First-principles data

crystal, system, method, remark, potential energy of interaction with the atoms 0.35 Å apart [eV], potential energy of interaction with the atoms 0.4 Å apart [eV], potential energy of interaction with the atoms 0.45 Å apart [eV], potential energy of interaction with the atoms 0.5 Å apart [eV], potential energy of interaction with the atoms 0.6 Å apart [eV], potential energy of interaction with the atoms 0.7 Å apart [eV]
an isolated pair of neutral N and P atoms, "lowest electronic state found, relative to the separate atoms", scalar-relativistic CCSD(T), not checked against measurements, 753.1, 532.7, 387.4, 289.4, 173.7, 111.5